Simulation summary

Pb3Nb2O8 [R-3m, no. 166], same cell size and shape as Ba3Nb2O8 by TASK (remark: doubtful) => hole effective mass (harmonic mean over directions) 2.655 m0
FeIr2Ge [Fm-3m, no. 225] by r²SCAN => volume 13.9 Å³ per atom
Au3Ga [Pnma, no. 62] by PET-OMat-S (machine-learned potential) => volume 18.3 Å³ per atom
Cd4Hg2SeSTe4 [C222, no. 21], (001) plane strained biaxially by -0.5% by Stillinger-Weber (force field) => volume 31.0 Å³ per atom